Simulation summary

| Formula | Space group | Case | Theory | Remark | Result |
|---|---|---|---|---|---|
| Bi2GaIn6 | C2/m | (110)-oriented surface, 9.3 Å film | HISS | - | theoretical electronic band gap 0.00 eV |
| HgPb2S3 | C2/m | (100)-oriented surface, 6.0 Å film | SCAN+rVV10 | - | E_vac − E_VBM 4.65 eV |
| AlRuSr2O6 | Fm-3m | Ba_Sr defect, 1 in 8 | DFT-PBEsol | not the ground state; doubtful: the moment doesn't fit the electron count, so bands are partly filled on this k-mesh | electronic density of states near the Fermi level (within about 0.4 eV) 0.299 states/eV per atom; spin polarization near EF 4.87 %; total magnetization of the cell 10.42 Bohr magnetons; largest single-site spin moment (m_max) 1.602 Bohr magnetons |
| ZrHf3Pb2Ba2O12 | P-4m2 | - | DFT-r2SCAN | - | average electron effective mass 0.39 m_e |
| Zr2Al4C5 | R-3m | Ag_Zr defect, 1 in 6 | DFT-PBEsol | - | electronic density of states near the Fermi level (within about 0.4 eV) 0.264 states/eV per atom |
| Fe5HfB2 | Immm | - | DFT-r2SCAN | - | length of lattice vector a 3.186 Å; lattice constant b 6.573 Å; cell length c 8.436 Å |
| AsSBr | P21/m | - | DFT (LDA) | doubtful | average electron effective mass 0.29 m_e |
| L21 AlCu2Ti | - | Zn_Al defect, 1 in 8 | DFT-HSE06 | - | electronic density of states near the Fermi level (within about 0.4 eV) 0.313 states/eV per atom |
| zinc metasilicate | Ibam | Co_Zn defect, 1 in 8 | PBEsol+DMFT | - | largest long-lived d-shell local moment in the paramagnetic state 2.876 Bohr magnetons; largest instantaneous d-shell magnetic moment 2.898 Bohr magnetons |
| AlZn2Ba | R-3m | - | HSE12s | - | theoretical electronic band gap 0.00 eV |
| RuTlF6 | R-3m | (11-20) surface, 3.9 Å film | r2SCAN+SOC | - | total magnetic moment per atom 0.37 Bohr magnetons per atom |
| Fe5Co3B8 | Pm | neutral B vacancy (site 6 of 8), 32-atom cell, from the pure elements | r2SCAN+rVV10 | doubtful: it includes the strain energy of another functional's geometry | formation energy E_f 1.06 eV |